Formula & Symmetry & System & Theory & Remark & Result & measured \\
\hline
AlIn2Ga3As6 & P31m & (10-10) surface, 12.3 Å film & PBEsol+D3(BJ) & - & ionization potential 5.0 eV & - \\
CoCuSi2 & Pmn21 & - & DFT-PBEsol & - & density of states within about 0.2 eV of the Fermi level 0.335 states/eV per atom & - \\
YScIn2N4 & Cm & - & SevenNet-0 (machine-learned potential) & - & shear modulus (Hill average) 75.64 GPa; Young's modulus (Hill average) 195.4 GPa; Poisson's ratio (Hill average) 0.292; longitudinal speed of sound in a polycrystal 6.229 km/s; transverse speed of sound in a polycrystal 3.377 km/s; elastic Debye temperature 475.5 K & - \\
ordered PbZr0.5Ti0.5O3 & I4mm & - & DFT-PBE & doubtful: the cell and its end members may not have kept one structure & energy of mixing from PbTiO3 and PbZrO3 in the P4mm structure 12.10 meV/atom & - \\
AlBN2 & P-4m2 & - & DFT-HSE06 & - & calculated band gap 4.4 eV & - \\
cadmium monoantimonide & Pbca & (001)-oriented surface, 4.3 Å thick & DFT-PBEsol & - & calculated band gap 0.9 eV & bulk CdSb (orthorhombic, Pbca): band gap 0.48 eV \\
In4AsSb3 & P-43m & - & DFT-PBEsol & - & volume 33 Å³ per atom & - \\
hcp zinc metal & - & - & DFT (LDA) & - & density of states within about 0.4 eV of the Fermi level 0.217 states/eV per atom & - \\
Ge3STe2 & Cm & (010)-oriented surface, 8.1 Å thick & DFT-PBEsol & - & ionization potential 4.8 eV & - \\
BaAlGe & P-6m2 & neutral H interstitial, 24-atom cell, from the pure elements & DFT-PBE & - & defect formation energy -0.7 eV & - \\
cesium hydroselenate & P21/c & - & DFT-PBE & doubtful: it includes the strain energy of another functional's geometry & energy of formation -1.1 eV per atom & - \\
alpha-Sn & Fd-3m & neutral Sn vacancy, 32-atom cell, from the pure elements & DFT-PBE & doubtful: it includes the strain energy of another functional's geometry & defect formation energy 1.5 eV & Sn (I41/amd): vacancy formation energy 0.5 eV (average of experimental values) \\